Computed values

Ir in place of one Ti atom in the top plane of the Si/Ti-terminated C54-TiSi2(131) surface, axes a < b < c | BEEF-vdW on rescaled rev-vdW-DF2 geometries (remark: the same calculation in rev-vdW-DF2 missed its lab check on pure metals) | reaction energy ΔE for host + Ir(s) → Ir-substituted host + Ti(s) -0.77 eV | solute segregation energy (zero at the corresponding site 4.6 Å deep, negative where this site is more stable) -1.20 eV